Computed values

Ta$_3$Sn$_3$C$_4$Ge$_2$ (No. 156) | DFT (r2SCAN) (remark: doubtful: it includes the strain energy of another functional's geometry) | formation energy 0.48 eV per atom
ScInN2 (P-3m1) | PET-MAD-S 1.6 (machine-learned potential) | shear modulus (Hill average) 126.8 GPa | Young's modulus (Hill average) 312.7 GPa | elastic constant C11 385.6 GPa | elastic constant C12 108.8 GPa | elastic constant C13 94.62 GPa | elastic constant C33 391.2 GPa
SnMgSe$_2$ (No. 99) | DFT (r2SCAN) (remark: doubtful: it includes the strain energy of another functional's geometry) | formation energy -0.65 eV per atom
ZnHgSSe (No. 156) | DFT (r2SCAN) | lowest optical phonon at the zone centre (negative if imaginary) 14.73 cm⁻¹
TaErP$_2$Cl$_2$ (No. 166), at 6 GPa | HSE03 | magnetic moment 0.42 μB per atom
ordered W$_{0.375}$Mo$_{0.625}$N (No. 12), -2% uniaxial strain along [001] | DFT (r2SCAN) (remark: doubtful: the cell may not be fully relaxed) | volume 9.9 Å³ per atom
InGaO$_3$ (No. 155) | DFT (LDA) (remark: doubtful: it includes the strain energy of another functional's geometry) | formation energy -1.99 eV per atom
Hf$_2$BaSrO$_6$ (No. 225) | DFT (PBE) | volume 14.5 Å³ per atom
WAsI (P-6m2) | rev-vdW-DF2 | volume 21.5 Å³ per atom
Cu3CoNi2P3 (Amm2), -0.5% biaxial strain in the (010) plane | MS2 (remark: doubtful: it includes the strain energy of another functional's geometry) | energy relative to the unstrained cell -1.453 meV/atom
BiAuCl$_4$ (No. 65), at 1.5 GPa | r2SCAN+D3(BJ) | volume 27.2 Å³ per atom
BaPt2Ni2As6 (C2/c) | DFT (PBE) | magnetic moment 0.00 μB per atom
ordered AlAs$_{0.5}$P$_{0.5}$ (No. 115) | DFT (PBE) (remark: without LO-TO splitting) | highest zone-center phonon 403 cm⁻¹
LuYAl2O6 (P-3m1) | DFT (PBE) | volume 11.7 Å³ per atom
WMo (Amm2) | EAM (force field) | volume 15.8 Å³ per atom
Pt$_2$HfSSe$_5$, 2D sheet, -1% uniaxial strain along a shortest lattice vector | HSE06@PBE | theoretical band gap 1.38 eV